DFT results

At the PBEsol level, Ag₂MgZrSeS₃ (Pm) shows an average Ag-site bond length (6 nearest neighbors) of 2.818 Å.
According to r2SCAN, AgGaOS (P21/c) has an average Ag-site bond length (6 nearest neighbors) of 2.793 Å.
According to r2SCAN, Ag₂YAsO₄ (P2/m) has an average Ag-site bond length (6 nearest neighbors) of 2.594 Å.
According to r2SCAN+D3(BJ), AgF₃ (C2/m) has an average Ag-site bond length (6 nearest neighbors) of 2.077 Å.